Within r²SCAN, Nb2MoN3 in C2/m, monoclinic is found to have a DOS near E_F (about ±0.4 eV) of 0.377 states/eV per atom.
Zn2BeCdSe2Te2 in Cmm2, orthorhombic was studied in r²SCAN, where its average electron effective mass equals 0.16 m₀.